First-principles data

r2SCAN meta-GGA predicts that an In atom (bonded to 5 O; 3.01 Å from the defect) at an O vacancy (charge 0; the missing O was bonded to 1 In and 2 Ga; nearest metals Ga at 1.9 Å, In at 2.2 Å, Ga at 3.0 Å, In at 3.0 Å and Zn at 3.5 Å) in a-InGaZnO4 (remark: not checked against measurements; a learned potential made the glass; includes a lasting rearrangement of the glass; with the core hole its sign may differ) has an initial-state chemical shift of the In 1s binding energy from its mean in the defect-free film of -0.13 eV and an initial-state contribution to the In 1s binding energy shift, referenced to the same atom with no defect present of -0.07 eV.

r2SCAN meta-GGA predicts that an In atom (bonded to 7 O; to 6 O without the defect; 2.81 Å from the defect) at interstitial H (charge -1; as a hydroxyl; nearest metals Zn at 2.4 Å, Zn at 2.5 Å, In at 2.6 Å, In at 2.6 Å and In at 2.8 Å) in amorphous In-Zn oxide (In:Zn = 1:2) (remark: not checked against measurements; a learned potential made the glass; it may ionize in a larger cell; metals trap two of the electrons, and in HSE06 such forms are almost never as stable as charge +1; includes a lasting rearrangement of the glass; without the cell's charged background, about 0.2 eV higher per unit of positive charge; with the core hole its sign may differ) has an initial-state chemical shift of the In 1s binding energy from its mean in the defect-free film of 0.03 eV and an initial-state contribution to the In 1s binding energy shift, referenced to the same atom with no defect present of 0.03 eV.

r2SCAN meta-GGA predicts that an In atom (bonded to 6 O; 3.62 Å from the defect) at interstitial H (charge -1; as H on metal; nearest metals In at 1.8 Å, In at 2.3 Å, Zn at 2.4 Å, Zn at 3.0 Å and Zn at 3.1 Å) in a-InGaZnO (In:Ga:Zn = 2:1:1) (remark: not checked against measurements; a learned potential made the glass; usually not the lowest form at this charge; without the cell's charged background, about 0.2 eV higher per unit of positive charge; with the core hole its sign may differ) has an initial-state chemical shift of the In 1s binding energy from its mean in the defect-free film of -0.42 eV and an initial-state contribution to the In 1s binding energy shift, referenced to the same atom with no defect present of 0.00 eV.

r2SCAN meta-GGA gives an In atom (bonded to 6 O; 3.47 Å from the defect) at interstitial H (charge +1; as a hydroxyl; nearest metals Ga at 2.5 Å, Ga at 2.6 Å, Ga at 2.6 Å, In at 2.8 Å and In at 2.9 Å) in amorphous indium gallium oxide with an atomic In:Ga ratio of 2:1 (remark: not checked against measurements; a learned potential made the glass; without the cell's charged background, about 0.2 eV higher per unit of positive charge; with the core hole its sign may differ) an initial-state chemical shift of the In 1s binding energy from its mean in the defect-free film of -0.48 eV and an initial-state contribution to the In 1s binding energy shift, referenced to the same atom with no defect present of -0.10 eV.

r2SCAN meta-GGA predicts that an In atom (bonded to 6 O; 2.57 Å from the defect) at interstitial H (charge +1; as a hydroxyl; nearest metals Zn at 2.3 Å, Zn at 2.3 Å, Zn at 2.5 Å, In at 2.6 Å and In at 2.7 Å) in a-InGaZnO (In:Ga:Zn = 3:1:2) (remark: not checked against measurements; a learned potential made the glass; without the cell's charged background, about 0.2 eV higher per unit of positive charge; with the core hole its sign may differ) has an initial-state chemical shift of the In 1s binding energy from its mean in the defect-free film of -0.13 eV and an initial-state contribution to the In 1s binding energy shift, referenced to the same atom with no defect present of -0.34 eV.

r2SCAN meta-GGA predicts that an In atom (bonded to 5 O; to 6 O without the defect; 2.47 Å from the defect) at an O vacancy (charge +2; the missing O was bonded to 3 In and 1 Ga; nearest metals Ga at 2.1 Å, In at 2.5 Å, In at 2.5 Å, In at 2.7 Å and In at 3.3 Å) in a-InGaZnO (In:Ga:Zn = 3:1:1) (remark: not checked against measurements; a learned potential made the glass; without the cell's charged background, about 0.2 eV higher per unit of positive charge; with the core hole its sign may differ) has an initial-state chemical shift of the In 1s binding energy from its mean in the defect-free film of 0.02 eV and an initial-state contribution to the In 1s binding energy shift, referenced to the same atom with no defect present of 0.29 eV.

r2SCAN meta-GGA gives an In atom (with a share of the trapped electrons; neighbours O at 2.12, 2.17, 2.20 and 2.26 Å; nearest metal In at 3.04 Å; 4.05 Å from the defect) at interstitial H (charge -1; as a hydroxyl; nearest metals In at 2.6 Å, In at 2.7 Å, In at 2.8 Å, In at 2.9 Å and In at 2.9 Å) in a-In2O3 (remark: not checked against measurements; a learned potential made the glass; it may ionize in a larger cell; metals trap two of the electrons, and in HSE06 such forms are almost never as stable as charge +1; includes a lasting rearrangement of the glass; without the cell's charged background, about 0.2 eV higher per unit of positive charge; with the core hole its sign may differ) an initial-state chemical shift of the In 1s binding energy from its mean in the defect-free film of 0.16 eV and an initial-state contribution to the In 1s binding energy shift, referenced to the same atom with no defect present of 0.20 eV.

r2SCAN meta-GGA predicts that an In atom (bonded to 5 O; 3.61 Å from the defect) at an O vacancy holding one H (charge +1; as H on metal; the missing O was bonded to 3 In; nearest metals In at 1.8 Å, In at 2.2 Å, In at 2.3 Å, In at 3.2 Å and In at 3.6 Å) in a-InGaZnO (In:Ga:Zn = 10:1:1) (remark: not checked against measurements; a learned potential made the glass; without the cell's charged background, about 0.2 eV higher per unit of positive charge; with the core hole its sign may differ) has an initial-state chemical shift of the In 1s binding energy from its mean in the defect-free film of 0.25 eV and an initial-state contribution to the In 1s binding energy shift, referenced to the same atom with no defect present of 0.17 eV.

r2SCAN meta-GGA gives an In atom (bonded to 6 O; 2.29 Å from the defect) at an O vacancy holding one H (charge -1; as H on metal; the missing O was bonded to 2 In and 2 Ga; nearest metals In at 2.0 Å, In at 2.3 Å, Ga at 2.3 Å, Ga at 2.3 Å and In at 2.9 Å) in a-InGaZnO (In:Ga:Zn = 3:2:1) (remark: not checked against measurements; a learned potential made the glass; it may ionize in a larger cell; metals trap two of the electrons, and in HSE06 such forms are almost never as stable as charge +1; without the cell's charged background, about 0.2 eV higher per unit of positive charge; with the core hole its sign may differ) an initial-state chemical shift of the In 1s binding energy from its mean in the defect-free film of 0.53 eV and an initial-state contribution to the In 1s binding energy shift, referenced to the same atom with no defect present of 0.38 eV.

r2SCAN meta-GGA gives an In atom (bonded to 4 O and 1 H; to 5 O without the defect; 2.03 Å from the defect) at interstitial H (charge -1; as H on metal; nearest metals In at 2.0 Å, In at 2.0 Å, Zn at 2.4 Å, Zn at 2.8 Å and In at 3.6 Å) in a-InGaZnO (In:Ga:Zn = 5:1:3) (remark: not checked against measurements; a learned potential made the glass; usually not the lowest form at this charge; without the cell's charged background, about 0.2 eV higher per unit of positive charge; with the core hole its sign may differ) an initial-state chemical shift of the In 1s binding energy from its mean in the defect-free film of 0.11 eV and an initial-state contribution to the In 1s binding energy shift, referenced to the same atom with no defect present of -0.10 eV.

r2SCAN meta-GGA predicts that an In atom (bonded to 5 O; 3.23 Å from the defect) at interstitial H (charge -1; as H on metal; nearest metals In at 1.8 Å, In at 2.1 Å, Zn at 2.2 Å, Zn at 2.8 Å and Ga at 3.0 Å) in a-InGaZnO (In:Ga:Zn = 4:1:1) (remark: not checked against measurements; a learned potential made the glass; the structure isn't a minimum in HSE06; usually not the lowest form at this charge; without the cell's charged background, about 0.2 eV higher per unit of positive charge; with the core hole its sign may differ) has an initial-state chemical shift of the In 1s binding energy from its mean in the defect-free film of 0.12 eV and an initial-state contribution to the In 1s binding energy shift, referenced to the same atom with no defect present of -0.01 eV.

r2SCAN meta-GGA gives an In atom (bonded to 5 O; 3.64 Å from the defect) at interstitial H (charge -1; as H on metal; nearest metals Zn at 1.6 Å, Ga at 1.8 Å, In at 3.0 Å, Zn at 3.5 Å and In at 3.5 Å) in a-InGaZnO (In:Ga:Zn = 2:1:2) (remark: not checked against measurements; a learned potential made the glass; usually not the lowest form at this charge; includes a lasting rearrangement of the glass; without the cell's charged background, about 0.2 eV higher per unit of positive charge; with the core hole its sign may differ) an initial-state chemical shift of the In 1s binding energy from its mean in the defect-free film of 0.04 eV and an initial-state contribution to the In 1s binding energy shift, referenced to the same atom with no defect present of 0.06 eV.

r2SCAN meta-GGA gives an In atom (bonded to 6 O; 2.68 Å from the defect) at an O vacancy holding two H (charge +2; as one H on metal and a hydroxyl; the missing O was bonded to 2 In and 2 Zn; nearest metals In at 2.0 Å, Zn at 2.1 Å, In at 2.7 Å, Zn at 3.3 Å and Zn at 3.4 Å) in amorphous indium zinc oxide with an atomic In:Zn ratio of 2:1 (remark: not checked against measurements; a learned potential made the glass; without the cell's charged background, about 0.2 eV higher per unit of positive charge; with the core hole its sign may differ) an initial-state chemical shift of the In 1s binding energy from its mean in the defect-free film of 0.47 eV and an initial-state contribution to the In 1s binding energy shift, referenced to the same atom with no defect present of 0.01 eV.